DFT results

At the optB88-vdW//r²SCAN+rVV10 level, the reaction Hf(NMe2)4 → Hf(NMe2)3* + NMe2* (Hf(NMe2)4 = tetrakis(dimethylamido)hafnium) at a full inhibitor layer of methoxytrimethylsilane (bound by SiMe3(OMe) → SiC4H11O* + ½ H2; 2.7 per nm²) on bare W(110) (1.48 nm² cell) (remark: not checked against measurements; the inhibitors move aside, over an unknown barrier) shows a transition-state level, with the zero of energy at the separated reactants of 1.55 eV, an energy barrier with respect to the adsorbed state of 2.35 eV, a TS energy on the inhibited surface relative to that on the uninhibited surface, each at its best site of 4.52 eV and an energy of the adsorbed products relative to the separated reactants of 0.25 eV.

At the r²SCAN ΔSCF level, the (N_{Si} + Oᵢ) complex in silicon (charge -1, atom: Si with 1 O at 1.62 Å, 1 N at 1.78 Å and 2 Si at 2.34 to 2.43 Å, 1.6 Å from the defect) (remark: such values missed their lab check; one k-point can split like atoms by about 0.3 eV; the frozen core may make Si's shifts 10 to 20% too large) shows a Si 2p XPS chemical shift relative to the defect-free host of 1.19 eV, an initial-state contribution to the Si 2p core-level shift relative to the perfect crystal of 0.72 eV and a ΔEB(Si 2p) due to final-state effects (vs. the pristine host) of 0.47 eV.

According to r²SCAN, a Zn atom (with a share of the trapped electrons; neighbours O at 1.96, 2.07 and 2.09 Å; nearest metal In at 2.61 Å; 3.09 Å from the defect) at interstitial H (charge -1; as a hydroxyl; nearest metals In at 2.7 Å, In at 2.7 Å, In at 2.9 Å, In at 3.1 Å and Zn at 3.1 Å) in a-In-Zn-O (cation ratio In:Zn = 1:1) (remark: not checked against measurements; a learned potential made the glass; it may ionize in a larger cell; metals trap two of the electrons, and in HSE06 such forms are almost never as stable as charge +1; includes a lasting rearrangement of the glass; without the cell's charged background, about 0.2 eV higher per unit of positive charge; with the core hole its sign may differ) has a Zn 1s binding energy shift in the initial-state approximation, relative to the Zn mean in the pristine film of 0.66 eV and an initial-state zinc 1s core-electron binding energy minus that of the same atom without the defect of 0.39 eV.

At the LDA + Kubo-Greenwood on PBEsol geometries level, randomly distributed substitutional Re on Al sites in AlRe₂ in I4/mmm (6.2 defects per 100 lattice sites, i.e. 19% of the Al sublattice, static lattice, directionally averaged) (remark: not checked against measurements) shows a ρ_res of 124 micro-ohm cm and a ρ_res/c (c = defect concentration) of 20 μΩ cm per % of sites.

At the HSE06 ΔSCF on r²SCAN geometries level, the point defect Al_{Zn} in zinc(II) oxide (charge +1, atom: Zn with 4 O at 1.95 to 2.05 Å, 3.2 Å from the defect) (remark: such values missed their lab check, which had only other elements) shows a Zn 2p XPS chemical shift relative to the defect-free host of 0.60 eV.

According to ωB97X-D3(BJ), gaseous FeH(CO)⁺ (quintet, cation of: carbonylhydridoiron) has a Hirshfeld partial charge on iron of 0.76 e, a Hirshfeld partial charge on hydrogen of -0.06 e, a Hirshfeld charge on the CO ligand of 0.30 e, a net Hirshfeld spin population at the Fe site of 3.84, a net Hirshfeld spin population at the H site of 0.11 and a Hirshfeld spin population on the carbonyl ligand of 0.05.

At the PBE0-D3(BJ)//ωB97X-D3(BJ) level, gaseous GeCl3I (name: trichloroiodogermane) (remark: not checked against measurements) shows a first adiabatic ionization energy of 9.80 eV and an AEA of 2.32 eV.

According to GGA-PBEsol, the C54 TiSi2(001) / 7 atomic planes of N-terminated rock-salt TiN(111) / C54 TiSi2(001) junction (bottom/middle/top, coincidence cell of 3:7:3 surface cells, strained by ≤ 3%, close-packed rows at 18° (middle vs bottom) and 18° (top vs middle), c > b > a) (remark: the same calculation in r2SCAN missed its lab check; an idealized interface) has a Wad between TiN and the overlying TiSi₂ of 3.31 J/m2.

At the r²SCAN with HSE06 band edges level, the point defect Al_{Ca} in fluorite calcium fluoride (remark: this method missed its lab check on levels) shows a zero-phonon transition energy for hole capture by the q = -1 defect of 7.82 eV, an E_rel (h⁺ capture at q = -1) of 3.00 eV, a mean phonon energy Eph for capture of a hole by the -1 charge state of 32 meV, a HR factor S, lower limit (h⁺ capture, charge state -1) of 93.2, a classical NMP hole-capture barrier (initial charge state -1) of 1.93 eV and an emission bandwidth at 300 K for hole capture by a center of charge -1 of 0.98 eV.

According to transition-state theory on rev-vdW-DF2//r²SCAN+rVV10, the reaction RuO4 → RuO3* + O* at a full inhibitor layer of pyrrole (bound by pyrrole → C4H4N* + ½ H2; 4.0 per nm²), less one molecule per cell, on clean Cu(111) surface (lateral cell area 1.48 nm², under 10 Pa of gas) (remark: not checked against measurements; with estimated vibrations) has an Arrhenius activation energy of the surface reaction starting from the adsorbed state at 250 °C of 1.10 eV, a log10 of the rate constant from the adsorbed state in s⁻¹ at 250 °C of 2.6 and a log10 of the one-way (forward) rate per site in s⁻¹ at 250 °C, with no reverse reaction of 2.6.

At the rev-vdW-DF2 level, the C(CH₃)CH₂CH₂CH₂CH₂ ring adsorbed on Ir(211) (remark: this method missed its lab check) shows a formation energy with CH₄(g) and H₂(g) as reference states of 3.22 eV.

According to r²SCAN with semicore states, an O atom (bonded to 2 Ga and 1 Zn at 1.80 to 1.96 Å) in In-Ga-Zn oxide (amorphous, 1:1:2 metal atomic ratio) (pristine structure from quench run 5) (remark: such values missed their lab check; a learned potential made the glass) has an oxygen-17 quadrupolar coupling C_Q of 5.87 MHz.

At the harmonic transition-state theory on RPBE//rev-vdW-DF2 level, the surface step RhCl(CO)₂* + Al* → Rh(CO)₂* + AlCl* on the (111) face of rhodium (remark: the saddle is only one stage's, and another may be higher; DFT didn't follow the whole path) shows a log10(kf/s⁻¹) at 200 °C, per site at unit coverages of 11.1, a log10(kf/s⁻¹) at 300 °C, per site at unit coverages of 11.4, a log10(kf/s⁻¹) at 400 °C, per site at unit coverages of 11.6 and a lg(k_rev/s⁻¹) at 300 °C, site-normalised, unit coverages of 1.5.

According to r²SCAN, an In atom (with a share of the trapped electrons; neighbours O at 2.10, 2.37 and 2.41 Å; nearest metal In at 3.01 Å; 1.69 Å from the defect) at an O vacancy (charge 0; the missing O was bonded to 3 In and 1 Zn; nearest metals In at 1.7 Å, In at 1.9 Å, Zn at 2.2 Å, In at 2.7 Å and In at 3.5 Å) in In-Ga-Zn oxide (amorphous, 5:1:3 metal atomic ratio) (remark: not checked against measurements; a learned potential made the glass; with the core hole its sign may differ) has an In 1s binding energy shift in the initial-state approximation, relative to the In mean in the pristine film of 0.72 eV and an initial-state indium 1s core-electron binding energy minus that of the same atom without the defect of 0.38 eV.

According to r²SCAN+rVV10, SiH4 adsorbed on amorphous InGaZnO4 with 6.9 OH per nm² (coverage 0.86 per nm², intact) (remark: one small patch, and a learned potential made the glass; the surface is metastable, as it has a lower form) has a Q_Bader(adsorbate), net of 0.01 e and an adsorbate-induced shift of the vacuum level of -0.03 eV.

At the HSE level, H_i in a-In-Ga-Zn-O (In:Ga:Zn = 3:2:1) (realization no. 8 of the 174-atom cell, electron chemical potential at the CBM, atomic reference ½H₂) (remark: a learned potential made the glass; not checked against measurements; includes a lasting rearrangement of the glass) shows a formation energy at the energetically preferred site for a hydroxyl beside a pair of trapped electrons, net charge -1 of 0.12 eV.

According to optB88-vdW//rev-vdW-DF2, the formation of Ni(CH₃C(O)CHC(CH₂)O)(acac)* and OH* from Ni(acac)2* and O* on Ni(111) (acac: acetylacetonate) (remark: this method puts whole depositions too far uphill) has a surface reaction energy ΔE, each adsorbate in its own cell of -0.09 eV.

At the ωB97M-V with measured sublimation enthalpies and rev-vdW-DF2's formation energy of the solid level, the reaction Ni(Me-amd)2(g) + 2 SiH4(g) → NiSi2(s) + 2 CH3NC(CH3)NCH2(g) + 5 H2(g) (Me-amd: N,N'-dimethylacetamidinate) (remark: this method missed its lab check) shows an enthalpy change of the reaction at 298 K of 0.01 eV.

At the LAK on r²SCAN geometries level, a Zn atom (neighbours O at 1.87, 1.91, 1.98 and 2.01 Å; nearest metal Zn at 2.77 Å; 3.29 Å from the defect) at interstitial H (charge 0; as H on metal; nearest metals Zn at 1.7 Å, Zn at 1.8 Å, Zn at 2.1 Å, Zn at 3.0 Å and Zn at 3.1 Å) in a-In-Zn-O (cation ratio In:Zn = 1:5) (remark: a learned potential made the glass; the structure isn't a minimum in HSE06; this form is never the stable one in HSE06) shows a s-channel spin population in the atom's projector augmented-wave sphere of -0.002 electrons, a p spin population ρp inside the atom's PAW sphere of -0.002 electrons and an atomic d spin population ρd within the PAW radius of 0.012 electrons.

At the ωB97M-V/SMD//B3LYP-D4 level, the second intermediate in the aqueous cleavage of the Si-O bond of Si(OH)3-OSiH3 (a cluster model of SiO2) by water (helped by NH4⁺) (3 further explicit waters, etchant at 1 mol/L, associative path; at this point: adduct) shows a Si–O(leaving group) Wiberg bond index of 0.32, an intrinsic atomic orbital (IAO) charge on the Si center of 1.88 e and a leaving O atom charge (IAO) of -0.85 e.

According to CCSD(T)//ωB97X-D3(BJ), dissociative electron attachment to gas-phase CS yielding S⁻ and C (remark: not checked against measurements) has a thermodynamic threshold (T = 0 K) of 5.22 eV.

At the transition-state theory on rev-vdW-DF2//r²SCAN+rVV10 level, the reaction OH* + imidazole → N2C3H3* + H2O on amorphous SiO₂ with 4.1 OH/nm² (lateral cell area 1.45 nm², under 10 Pa of gas) (remark: this method missed its lab check on sticking probabilities; one patch of a glass that a learned potential made; the reference surface relaxed to a lower form; the slab has a lower form) shows a log10(k_rev/s⁻¹) at 250 °C of 9.4 and a log10 of the reaction probability per impingement at T = 250 °C of -12.9.

At the HSE level, near-interface trivalent silicon (two N back bonds, one O back bond), Si₄O₅N₂ on Si(001) (1.9 Å into the amorphous Si4O5N2 from interface 1, total charge 0, reaction: Si-H + H′2 → Si-H′ + HH′) (remark: one path at one site in one model; not checked against measurements) shows an initial-state energy relative to the isolated neutral passivated site and gas-phase H₂ of 0.03 eV, a ΔETS relative to a lone neutral passivated DB and H₂ gas of 2.79 eV and an energy of the final state with respect to the neutral passivated site alone and a free H₂ molecule of 0.01 eV.

According to r²SCAN-D4/SMD//B3LYP-D4, the aqueous oxidation of the Ge-Ge bond of Ge(GeH3)(SiH3)(OH)-GeH3 (a cluster model of SiGe) by peracetic acid (extra explicit H2O: 3, etchant: 1 mol/L, mechanism: one-step oxidation) (remark: this method missed its lab check) has a ΔG of the reactant complex vs. separated reactants (25 °C) of 16.0 kJ mol⁻¹, a Gibbs energy of the transition state relative to the separated reactants (3 Ge-O bonds form, Ge-Ge breaks and O-O breaks, 25 °C) of 74.0 kJ/mol and a product-complex free energy at 25 °C, referenced to the free reactants of -345.7 kJ mol⁻¹.